Computed values

[PBEsol on HSE06 geometries] 4H-SiC (P63mc), N on C's site next to P on C's site, 4H polytype, charge +1, spin 1/2, on the hexagonal site of C and the hexagonal site of C, about C1 symmetry, nucleus: C with 4 Si at 1.87 to 1.89 Å, 3.26 Å from the atom with the most spin (remark: sensitive to the k-mesh; rough, as it's sensitive to the k-mesh): isotropic ¹³C hyperfine coupling constant = 23.6 MHz, ¹³C anisotropic hyperfine parameter b (A∥ = a + 2b) = 1.49 MHz
[PBE0-D3(BJ)/SMD//B3LYP-D4] reaction of F⁻ with the SiGe oxide cluster model Si(OH)3-OGe(OH)3 that breaks the Si–O bond in aqueous solution, associative pathway, 3 additional explicit waters, etchant concentration 1 mol/L (remark: this method missed its lab check): complexation free energy at 25 °C (reactant complex minus separated reactants) = -2.8 kJ mol⁻¹, ΔG_TS1 relative to the sum of the isolated reactants (Si–F bond making, T = 25 °C) = 36.7 kJ mol⁻¹, relative Gibbs energy of the intermediate adduct (25 °C, separated reactants taken as zero) = 15.1 kJ mol⁻¹, Gibbs energy at 25 °C of the second transition state, where the silicon–oxygen bond breaks, referenced to infinitely separated reactants = 49.9 kJ mol⁻¹, free energy of the product complex with respect to the isolated reactants at 25 °C = 14.7 kJ mol⁻¹